Calculated properties

The vacancy-Fe pair (V_N–Fe_Ga) in wurtzite GaN (P63mc) (total magnetization (μB): 5 for q = +1, 4 for q = 0) was studied in DFT-r2SCAN (remark: such values missed their lab check), where its relaxation energy in charge state +1, from the equilibrium geometry of charge state 0 equals 0.55 eV, its Huang–Rhys factor in charge state +1, starting from the geometry of charge state 0 equals 17, its effective phonon energy at charge +1, +1/0 configuration coordinate equals 27 meV, its relaxation energy in charge state 0, from the equilibrium geometry of charge state +1 equals 0.51 eV, its Huang–Rhys factor in charge state 0, starting from the geometry of charge state +1 equals 15 and its effective phonon energy at charge 0, +1/0 configuration coordinate equals 26 meV.
Li on Zn's site next to N on O's site in InGaZnO4 (P2/m) (with its cations ordered, on the O site with 2 Ga + 2 Zn neighbours at a mean 2.03 Å, net spin 1 μB at charge +1 and 0 μB at charge 0) was studied in HISS (remark: one charge is never the lowest (negative U); such values missed their lab check), where its relaxation energy in charge state +1, from the equilibrium geometry of charge state 0 equals 1.56 eV, its Huang–Rhys factor in charge state +1, starting from the geometry of charge state 0 equals 45, its effective phonon energy at charge +1, +1/0 configuration coordinate equals 31 meV, its relaxation energy in charge state 0, from the equilibrium geometry of charge state +1 equals 1.70 eV, its Huang–Rhys factor in charge state 0, starting from the geometry of charge state +1 equals 45 and its effective phonon energy at charge 0, +1/0 configuration coordinate equals 35 meV.
Cl on Te's site in ZnTe (F-43m) (net spin 1 μB at charge 0 and 0 μB at charge -1) was studied in DD-r²SCAN (remark: one charge is never the lowest (negative U); from an extrapolated curve; such values missed their lab check), where its relaxation energy in charge state -1, from the equilibrium geometry of charge state 0 equals 1.66 eV.
Within DD-r²SCAN, a Cu dopant on an Y site (Cu_Y) in C-type Y2O3 (Y site surrounded by 6 O atoms averaging 2.28 Å away, m_tot(q = +1) = 1 μB, m_tot(q = 0) = 2 μB, q = +1 not in its ground-state configuration) (remark: may be a broken-symmetry spin state; such values missed their lab check) is found to have a relaxation energy in charge state +1, from the equilibrium geometry of charge state 0 of 1.03 eV, a Huang–Rhys factor in charge state +1, starting from the geometry of charge state 0 of 29, an effective phonon energy at charge +1, +1/0 configuration coordinate of 30 meV, a relaxation energy in charge state 0, from the equilibrium geometry of charge state +1 of 1.28 eV, a Huang–Rhys factor in charge state 0, starting from the geometry of charge state +1 of 34 and an effective phonon energy at charge 0, +1/0 configuration coordinate of 33 meV.
Within DFT-r2SCAN, Bi on Ge's site next to C on Ge's site in diamond-cubic Ge (Fd-3m) (net spin 1 μB at charge 0 and 0 μB at charge -1) (remark: one charge would lose its carrier to a band; from an extrapolated curve; such values missed their lab check) is found to have a relaxation energy in charge state -1, from the equilibrium geometry of charge state 0 of 0.04 eV and a Huang–Rhys factor in charge state -1, starting from the geometry of charge state 0 of 2.9.
Within DFT-r2SCAN, the vacancy-N pair (V_O–N_O) in monoclinic HfO2 (first O site 3-coordinate by Hf, mean 2.08 Å, second O site 3-coordinate by Hf, mean 2.08 Å, spin-only moments 0 μB (charge +3) and 1 μB (charge +2), charge +2 in a higher-lying local minimum) (remark: one charge is never the lowest (negative U); such values missed their lab check) is found to have a relaxation energy in charge state +3, from the equilibrium geometry of charge state +2 of 1.16 eV, a Huang–Rhys factor in charge state +3, starting from the geometry of charge state +2 of 40, an effective phonon energy at charge +3, +3/+2 configuration coordinate of 24 meV, a relaxation energy in charge state +2, from the equilibrium geometry of charge state +3 of 1.10 eV, a Huang–Rhys factor in charge state +2, starting from the geometry of charge state +3 of 37 and an effective phonon energy at charge +2, +3/+2 configuration coordinate of 24 meV.
Within DD-r²SCAN, C on O's site next to a vacancy of O in alpha-Al2O3 (R-3c) (net spin 1 μB at charge +1 and 0 μB at charge 0, in a metastable form at charge +1) (remark: such values missed their lab check) is found to have a relaxation energy in charge state +1, from the equilibrium geometry of charge state 0 of 1.35 eV, a Huang–Rhys factor in charge state +1, starting from the geometry of charge state 0 of 20, an effective phonon energy at charge +1, +1/0 configuration coordinate of 59 meV, a relaxation energy in charge state 0, from the equilibrium geometry of charge state +1 of 1.31 eV, a Huang–Rhys factor in charge state 0, starting from the geometry of charge state +1 of 19 and an effective phonon energy at charge 0, +1/0 configuration coordinate of 58 meV.
Within DFT-HSE06, the vacancy-S pair (V_Si–S_C) in 4H-SiC (on a hexagonal Si lattice site and a quasi-cubic C lattice site, total spin moment 1 μB in the +1 charge state and 2 μB in the 0 charge state) (remark: the spin is unsure; may be a broken-symmetry spin state; such values missed their lab check) is found to have a relaxation energy in charge state +1, from the equilibrium geometry of charge state 0 of 0.37 eV, a Huang–Rhys factor in charge state +1, starting from the geometry of charge state 0 of 5.8, an effective phonon energy at charge +1, +1/0 configuration coordinate of 56 meV, a relaxation energy in charge state 0, from the equilibrium geometry of charge state +1 of 0.29 eV, a Huang–Rhys factor in charge state 0, starting from the geometry of charge state +1 of 4.6 and an effective phonon energy at charge 0, +1/0 configuration coordinate of 52 meV.
Within DD-r²SCAN, a Cr dopant on a Ti site (Cr_Ti) in rutile TiO2 (P42/mnm) (total magnetization (μB): 0 for q = +2, 1 for q = +1) (remark: a lower electronic state was found; depends on the cell's size; such values missed their lab check) is found to have a relaxation energy in charge state +2, from the equilibrium geometry of charge state +1 of 1.15 eV, a Huang–Rhys factor in charge state +2, starting from the geometry of charge state +1 of 29, an effective phonon energy at charge +2, +2/+1 configuration coordinate of 34 meV, a relaxation energy in charge state +1, from the equilibrium geometry of charge state +2 of 1.08 eV, a Huang–Rhys factor in charge state +1, starting from the geometry of charge state +2 of 40 and an effective phonon energy at charge +1, +2/+1 configuration coordinate of 22 meV.
Within DD-r²SCAN, a vacancy of Sn in rutile SnO2 (P42/mnm) (net spin 1 μB at charge -1 and 2 μB at charge -2, in a metastable form at charge -1) (remark: may be a broken-symmetry spin state; one charge is never the lowest (negative U); such values missed their lab check) is found to have a relaxation energy in charge state -1, from the equilibrium geometry of charge state -2 of 1.15 eV, a Huang–Rhys factor in charge state -1, starting from the geometry of charge state -2 of 32, an effective phonon energy at charge -1, -1/-2 configuration coordinate of 30 meV, a relaxation energy in charge state -2, from the equilibrium geometry of charge state -1 of 1.34 eV, a Huang–Rhys factor in charge state -2, starting from the geometry of charge state -1 of 33 and an effective phonon energy at charge -2, -1/-2 configuration coordinate of 36 meV.
Within DFT-HSE06, a vacancy of As next to interstitial H in zinc-blende GaAs (F-43m) (net spin 0 μB at charge 0 and 1 μB at charge -1, in a metastable form at charge 0 and -1) (remark: one charge is never the lowest (negative U); from an extrapolated curve; such values missed their lab check) is found to have a relaxation energy in charge state -1, from the equilibrium geometry of charge state 0 of 0.45 eV and a Huang–Rhys factor in charge state -1, starting from the geometry of charge state 0 of 36.
N on C's site next to a vacancy of C in C (Fd-3m) (net spin 0 μB at charge +1 and 1 μB at charge 0) was studied in HISS (remark: may be a broken-symmetry spin state; such values missed their lab check), where its relaxation energy in charge state +1, from the equilibrium geometry of charge state 0 equals 0.12 eV, its Huang–Rhys factor in charge state +1, starting from the geometry of charge state 0 equals 1.2, its effective phonon energy at charge +1, +1/0 configuration coordinate equals 101 meV, its relaxation energy in charge state 0, from the equilibrium geometry of charge state +1 equals 0.13 eV, its Huang–Rhys factor in charge state 0, starting from the geometry of charge state +1 equals 1.2 and its effective phonon energy at charge 0, +1/0 configuration coordinate equals 106 meV.
The vacancy-Ca pair (V_O–Ca_Ga) in beta-Ga2O3 (C2/m) (O site: 3-fold Ga coordination, mean distance 1.91 Å, Ga site: 6-fold O coordination, mean distance 2.00 Å, net moment 0 μB (q = +1) and 1 μB (q = 0)) was studied in DFT-r2SCAN (remark: one charge is never the lowest (negative U); from an extrapolated curve; such values missed their lab check), where its relaxation energy in charge state 0, from the equilibrium geometry of charge state +1 equals 2.52 eV.
The vacancy-P pair (V_Si–P_Si) in zincblende SiGe (ordered compound, not a random alloy, M_tot(q = +1) = 0 μB, M_tot(q = 0) = 1 μB) was studied in DD-r²SCAN (remark: the same atoms are lower as another defect; the spin is unsure; a lower electronic state was found; such values missed their lab check), where its relaxation energy in charge state +1, from the equilibrium geometry of charge state 0 equals 0.13 eV, its Huang–Rhys factor in charge state +1, starting from the geometry of charge state 0 equals 14, its effective phonon energy at charge +1, +1/0 configuration coordinate equals 10 meV, its relaxation energy in charge state 0, from the equilibrium geometry of charge state +1 equals 0.13 eV, its Huang–Rhys factor in charge state 0, starting from the geometry of charge state +1 equals 14 and its effective phonon energy at charge 0, +1/0 configuration coordinate equals 9 meV.
Within DFT-HSE06, a Ta dopant on a Hf site (Ta_Hf) in HfZrO4 (Pc) (total magnetization (μB): 1 for q = -2, 0 for q = -3) (remark: one charge is never the lowest (negative U); such values missed their lab check) is found to have a relaxation energy in charge state -2, from the equilibrium geometry of charge state -3 of 1.13 eV, a Huang–Rhys factor in charge state -2, starting from the geometry of charge state -3 of 41, an effective phonon energy at charge -2, -2/-3 configuration coordinate of 23 meV, a relaxation energy in charge state -3, from the equilibrium geometry of charge state -2 of 1.12 eV, a Huang–Rhys factor in charge state -3, starting from the geometry of charge state -2 of 54 and an effective phonon energy at charge -3, -2/-3 configuration coordinate of 17 meV.
Within DFT-HSE06, interstitial Pt in zinc-blende BP (F-43m) (remark: a lower state may be missing; unreliable, as a larger cell changes the relaxation energy greatly; this method missed its lab check on levels) is found to have a Franck–Condon relaxation energy on electron trapping by the +1 charge state of 0.39 eV and an average phonon energy for electron capture in charge state +1 of 41 meV.